Calculated properties

Within r2SCAN meta-GGA, α-SV3 is found to have a shear modulus G of 103 GPa, a Young's modulus E of 267 GPa, a transverse contraction ratio of 0.29, a density of 6.15 g cm⁻³, a bulk modulus (K) of 212 GPa and a universal anisotropy index (5G_V/GR + KV/KR − 6) of 0.12.
Within HSE06 hybrid DFT, thallium silver cobalt fluoride (Tl2AgCo3F12) (R-3m) is found to have a calculated bandgap of 2.56 eV.